gaseous CuCp(PF3)⁺ (doublet, cation of: (cyclopentadienyl)(trifluorophosphine)copper) was studied in ωB97X-D3(BJ), where its stockholder (Hirshfeld) charge on Cu equals 0.43 e, its Hirshfeld charge on the Cp ligand equals 0.34 e, its Hirshfeld partial charge on PF₃ equals 0.23 e, its spin population (Hirshfeld) of the copper atom equals 0.16, its Hirshfeld spin population on the Cp ligand equals 0.81 and its Hirshfeld spin population on the trifluorophosphine ligand equals 0.02.

gaseous Cu(acac)(PH3) (name: (acetylacetonato)(phosphine)copper) was studied in ωB97X-D3(BJ), where its stockholder (Hirshfeld) charge on Cu equals 0.33 e, its Hirshfeld charge of the acetylacetonate ligand equals -0.46 e and its Hirshfeld (stockholder) charge on the phosphane ligand equals 0.13 e.

Within ωB97X-D3(BJ), gaseous CuCl(C2H4)⁺ (doublet, cation of: chloro(ethylene)copper) is found to have a stockholder (Hirshfeld) charge on Cu of 0.63 e, a stockholder (Hirshfeld) charge on Cl of 0.07 e, a sum of Hirshfeld atomic charges over the ethylene ligand of 0.29 e, a spin population (Hirshfeld) of the copper atom of 0.34, a spin population (Hirshfeld) of the chlorine atom of 0.65 and a Hirshfeld spin population on the ethylene ligand of 0.01.

gaseous CuBr⁺ (doublet, cation of: copper monobromide) was studied in ωB97X-D3(BJ), where its stockholder (Hirshfeld) charge on Cu equals 0.72 e, its stockholder (Hirshfeld) charge on Br equals 0.28 e, its spin population (Hirshfeld) of the copper atom equals 0.14 and its spin population (Hirshfeld) of the bromine atom equals 0.86.

Within ωB97X-D3(BJ), gaseous CuEt⁻ (doublet, anion of: ethylcopper) is found to have a stockholder (Hirshfeld) charge on Cu of -0.47 e, an ethyl ligand charge (Hirshfeld) of -0.53 e, a spin population (Hirshfeld) of the copper atom of 0.86 and an ethyl group Hirshfeld spin population of 0.13.

Within ωB97X-D3(BJ), gaseous Cu(O2CH)2 (name: bis(formato)copper) is found to have a stockholder (Hirshfeld) charge on Cu of 0.73 e, a Hirshfeld charge on each formato ligand of -0.36 e, a spin population (Hirshfeld) of the copper atom of 0.68 and a Hirshfeld spin population on each formato ligand of 0.16.

Within ωB97X-D3(BJ), gaseous Cu(acac)(PF3)⁻ (doublet, anion of: (acetylacetonato)(trifluorophosphine)copper) is found to have a stockholder (Hirshfeld) charge on Cu of 0.29 e, a Hirshfeld charge of the acetylacetonate ligand of -0.59 e, a Hirshfeld partial charge on PF₃ of -0.70 e, a spin population (Hirshfeld) of the copper atom of 0.09, a Hirshfeld spin population on the acetylacetonato ligand of 0.01 and a Hirshfeld spin population on the trifluorophosphine ligand of 0.90.

gaseous Cu(nacnac)(NH3) (name: ammine(N,N'-dimethyl-2,4-pentanediiminato)copper) was studied in ωB97X-D3(BJ), where its stockholder (Hirshfeld) charge on Cu equals 0.28 e, its Hirshfeld charge on the N,N'-dimethyl-2,4-pentanediiminato ligand equals -0.45 e and its q_Hirshfeld(NH3) equals 0.17 e.

Within ωB97X-D3(BJ), gaseous CuO⁻ (singlet, anion of: copper monoxide) is found to have a stockholder (Hirshfeld) charge on Cu of -0.22 e and a stockholder (Hirshfeld) charge on O of -0.78 e.

Within ωB97X-D3(BJ), gaseous Cu(NHMe)⁻ (doublet, anion of: (methylamido)copper) is found to have a stockholder (Hirshfeld) charge on Cu of -0.42 e, a Hirshfeld charge on the methylamido ligand of -0.58 e, a spin population (Hirshfeld) of the copper atom of 0.91 and a Hirshfeld spin population on the methylamido ligand of 0.09.

Within ωB97X-D3(BJ), gaseous CuCl(OH2) (name: aquachlorocopper) is found to have a stockholder (Hirshfeld) charge on Cu of 0.27 e, a stockholder (Hirshfeld) charge on Cl of -0.47 e and a Hirshfeld charge on the aqua ligand of 0.20 e.

Within ωB97X-D3(BJ), gaseous CuCl(CNMe) (name: chloro(methyl isocyanide)copper) is found to have a stockholder (Hirshfeld) charge on Cu of 0.31 e, a stockholder (Hirshfeld) charge on Cl of -0.46 e and a Hirshfeld charge on the methyl isocyanide ligand of 0.15 e.

Within ωB97X-D3(BJ), gaseous Cu(nacnac)(PH3)⁺ (doublet, cation of: (N,N'-dimethyl-2,4-pentanediiminato)(phosphine)copper) is found to have a stockholder (Hirshfeld) charge on Cu of 0.34 e, a Hirshfeld charge on the N,N'-dimethyl-2,4-pentanediiminato ligand of 0.46 e, a Hirshfeld (stockholder) charge on the phosphane ligand of 0.20 e, a spin population (Hirshfeld) of the copper atom of 0.03, a Hirshfeld spin population on the N,N'-dimethyl-2,4-pentanediiminato ligand of 0.96 and a PH3 ligand spin population (Hirshfeld) of 0.00.

Within ωB97X-D3(BJ), gaseous Cu(CO)2⁻ (triplet, anion of: dicarbonylcopper) is found to have a stockholder (Hirshfeld) charge on Cu of 0.02 e, a net Hirshfeld charge of each carbonyl (CO) ligand of -0.51 e, a spin population (Hirshfeld) of the copper atom of 0.53 and a spin population of each coordinated CO from Hirshfeld analysis of 0.73.

gaseous CuHF⁺ (singlet, rearranged, cation of: fluorohydridocopper) was studied in ωB97X-D3(BJ), where its stockholder (Hirshfeld) charge on Cu equals 0.81 e, its stockholder (Hirshfeld) charge on H equals 0.30 e and its stockholder (Hirshfeld) charge on F equals -0.11 e.

gaseous CuCp(CNMe)⁻ (doublet, anion of: (cyclopentadienyl)(methyl isocyanide)copper) was studied in ωB97X-D3(BJ) (remark: the ion is at best metastable), where its stockholder (Hirshfeld) charge on Cu equals 0.29 e, its Hirshfeld charge on the Cp ligand equals -0.70 e, its Hirshfeld charge on the methyl isocyanide ligand equals -0.59 e, its spin population (Hirshfeld) of the copper atom equals 0.14, its Hirshfeld spin population on the Cp ligand equals 0.03 and its Hirshfeld spin population on the methyl isocyanide ligand equals 0.83.

Within ωB97X-D3(BJ), gaseous CuO2⁺ (quintet, rearranged, cation of: copper dioxide) is found to have a stockholder (Hirshfeld) charge on Cu of 0.86 e, an algebraically smallest Hirshfeld charge of an individual oxygen atom of -0.03 e, a maximum Hirshfeld partial charge among the O atoms of 0.17 e, a spin population (Hirshfeld) of the copper atom of 1.96, a lowest Hirshfeld spin population among the oxygen atoms of 0.92 and a maximum Hirshfeld spin population on a single O atom of 1.13.

gaseous Cu(thd) (name: (2,2,6,6-tetramethyl-3,5-heptanedionato)copper) was studied in ωB97X-D3(BJ), where its stockholder (Hirshfeld) charge on Cu equals 0.41 e and its Hirshfeld charge on the 2,2,6,6-tetramethyl-3,5-heptanedionato ligand equals -0.41 e.

Within ωB97X-D3(BJ), gaseous Cu(NMe2) (name: (dimethylamido)copper) is found to have a stockholder (Hirshfeld) charge on Cu of 0.38 e and a sum of Hirshfeld atomic charges in the dimethylamido ligand of -0.38 e.

Within ωB97X-D3(BJ), gaseous Cu(NEtMe)⁺ (doublet, cation of: (ethylmethylamido)copper) is found to have a stockholder (Hirshfeld) charge on Cu of 0.63 e, a net charge on the NEtMe moiety from Hirshfeld population analysis of 0.37 e, a spin population (Hirshfeld) of the copper atom of 0.07 and an integrated Hirshfeld spin density on the ethylmethylamido ligand of 0.93.

gaseous CuCp(NH3)⁺ (doublet, cation of: ammine(cyclopentadienyl)copper) was studied in ωB97X-D3(BJ), where its stockholder (Hirshfeld) charge on Cu equals 0.51 e, its Hirshfeld charge on the Cp ligand equals 0.21 e, its q_Hirshfeld(NH3) equals 0.28 e, its spin population (Hirshfeld) of the copper atom equals 0.29, its Hirshfeld spin population on the Cp ligand equals 0.70 and its Hirshfeld spin population on the NH3 ligand equals 0.01.